At the HSE06 on r²SCAN geometries level, an O atom (bonded to 4 In; 3.23 Å from the defect) at interstitial H (charge +1; as a hydroxyl; nearest metals In at 2.5 Å, In at 2.6 Å, In at 2.7 Å, In at 2.8 Å and In at 3.0 Å) in amorphous In2O3 (remark: such values missed their lab check; a learned potential made the glass) shows a quadrupole coupling C_Q of ¹⁷O of -3.40 MHz.
According to optB88-vdW//rev-vdW-DF2, CH3CH(CH3)OH adsorbed on Ru(0001) precovered with 1.3 dmbd per nm² (1.59 nm² cell, dmbd: 2,3-dimethylbutadiene) (remark: the same calculation in rev-vdW-DF2 missed its lab check on clean surfaces) has an adsorption energy (negative if bound) of -0.83 eV.
According to rev-vdW-DF2//r²SCAN+rVV10, the reaction Zn-O-H* + InMe3 → Zn-O-InMe2* + CH4 (next cycle's ligand exchange; following O-H* + ZnMe2 → O-ZnMe* + CH4 and then O-ZnMe* + H2O → O-Zn(OH)* + CH4; the grafted Zn is bonded to one O and one OH of the surface) on low-cristobalite SiO2(101) carrying 4.9 single (Q³) SiOH groups per 100 Å² (simulation box cross-sectional area: 1.63 nm2) (remark: not checked against measurements; other bonds change too) has a reaction energy (from the separated reactants to the separated products) of -1.62 eV, a reaction energy (from the separated reactants to the adsorbed products, before desorption) of -1.71 eV and a desorption energy of the gaseous product of 0.09 eV.
According to r²SCAN with semicore states, an O atom (bonded to 4 Zn at 1.89 to 2.06 Å) in amorphous In-Ga-Zn oxide (In:Ga:Zn = 1:1:4) (defect-free, quenched sample 5) (remark: such values missed their lab check; a learned potential made the glass) has a quadrupole coupling C_Q of ¹⁷O of 1.13 MHz.
According to HSE06//r²SCAN+rVV10, a single copper adatom on a bare GaAs(110) surface (remark: the same calculation in r2SCAN+rVV10 missed its lab check on barriers; the adatom is metastable, as it's lower once it enters or rearranges the surface; the program warned about an electronic state) has a hopping diffusion barrier in the second easiest direction of 0.524 eV.
At the RPBE//rev-vdW-DF2 level, the reaction SiH3Cl* → SiH3* + Cl* on Ru/Si-terminated CsCl-type RuSi(110) with 2.1 trimethylenemethane (tmm) per nm² preadsorbed (0.97 nm² cell, tmm: trimethylenemethane) (remark: not checked against measurements; it may split as it lands) shows a reaction energy (each species adsorbed separately) of 0.09 eV.
According to r²SCAN+rVV10, the reaction Te-O + NH3 → Te-NH2 + H-O of one molecule with one Te-O bond in TeO2 glass (at one 1.84 Å bond picked for a low transition state, with the attacked Te bonded to 4 O, and the leaving O to 1 Te) (remark: a learned potential made the glass) has a zero-point correction to the energy of the molecule beside the bond before it reacts (relative to the free gas and the empty glass) of 0.16 eV.
According to rev-vdW-DF2, the SiH2Cl2/NiSi(111) adsorption system (Ni/Si-terminated, 1.7 CH2CHCH2/nm² preadsorbed) (slab area 1.16 × 10⁻¹⁴ cm² per cell) has a Cl-Si bond length within the adsorbate of 2.06 Å and a Si-H bond length within the adsorbate of 1.48 Å.
According to PBEsol, the band of the bend of OH bonded to three Y (the higher in wavenumber of 2 such; one mode per cell) at the reacting site after the step O-H* + MoO2Cl2 → O-MoO2Cl* + HCl on hydroxylated bixbyite Y2O3(111) slab carrying 3.1 bridge-bonded OH per nm² (computational cell 1.9 nm² in area) (remark: not checked against measurements; the product may have lower forms; rough, from few k-points) has an infrared intensity (per cell, summed over both in-plane directions) of 89 km/mol.
At the G0W0@ωB97X-D3(BJ)//ωB97X-D3(BJ) level, gaseous ReO (name: rhenium monoxide) (remark: not checked against measurements; a ground state's spin is unsure; lacks the spin-orbit correction) shows a binding energy of occupied level 7 (counted from the highest, with levels of like energy grouped) of 14.0 eV, a binding energy of occupied level 8 (counted from the highest, with levels of like energy grouped) of 14.3 eV, a binding energy of occupied level 9 (counted from the highest, with levels of like energy grouped) of 14.3 eV and a binding energy of occupied level 10 (counted from the highest, with levels of like energy grouped) of 28.8 eV.
According to PBEsol + transition-state theory with r²SCAN vibrations, a native Si interstitial in molybdenum disilicide (space group I4/mmm, no. 139) (remark: the same calculation in r2SCAN missed its lab check on diffusion in compounds; a lower path may exist) has a log10 of the defect's own diffusion coefficient in cm²/s at 300 °C (along c) of -23.8.
At the r²SCAN+rVV10 on rev-vdW-DF2 geometries level, an ordered monolayer of the phosphonic acid C6H7O3P (R-PO(OH)2 → RPO3H* + H*, R = phenyl, H* on a surface anion) on pristine (110) face of RuO2 (molecules packed at 2.55 per nm², 1 to a cell) (remark: this kind of calculation missed its lab check; r2SCAN+rVV10's magnetism here may be an artefact; such changes were mostly too negative; without spin, though the layer may be magnetic) shows a change in work function on coating of -0.98 eV.